Calculated properties

With PET-OMat-S (machine-learned potential), we obtain for monoclinic Sr₂AgSn (P2₁/m, monoclinic) (remark: without LO-TO splitting) a highest Γ-point phonon frequency of 124 cm^-1.
Calculations on tetragonal Ba₆Bi₃Se₂ (I4/mmm, tetragonal) with PBEsol (remark: without LO-TO splitting) yield a highest Γ-point phonon frequency of 175 cm^-1.
With PET-OMAD-S (machine-learned potential), we obtain for tetragonal Sc₂Bi₂TeSe (P4mm, tetragonal) (remark: without LO-TO splitting) a highest Γ-point phonon frequency of 232 cm^-1.
With MEAM (force field), we obtain for MnNi2Co3 (C2/m) (remark: without LO-TO splitting) a highest Γ-point phonon frequency of 291 cm^-1.
With PBEsol, we obtain for monoclinic ZrPtSi₃ (P2/m, monoclinic) (remark: without LO-TO splitting) a highest Γ-point phonon frequency of 492 cm^-1.
With r2SCAN+D3(BJ), we obtain for C6F8O4 (P-1) (at 6 GPa) (remark: without LO-TO splitting) a highest Γ-point phonon frequency of 1834 cm^-1.
With rVV10, we obtain for monoclinic C₁₈H₁₀Cl₂N₂O₄ (P2₁/c, monoclinic) (at 2 GPa) (remark: without LO-TO splitting) a highest Γ-point phonon frequency of 3186 cm^-1.
With PBEsol, we obtain for Ti3Mg (Pm-3m) (remark: without LO-TO splitting) a highest Γ-point phonon frequency of 309 cm^-1.